{"compound": "hexagonal AgDyPb", "space_group": "P6₃mc, no. 186", "method": "HSE06", "magnetic moment [μB per atom]": 1.68}
{"compound": "D019 Co₃W", "system": "substitutional Au impurity at the Co site (Au_Co), on 1 of 18 sublattice sites", "method": "r2SCAN", "energy of substitution [eV]": 1.21}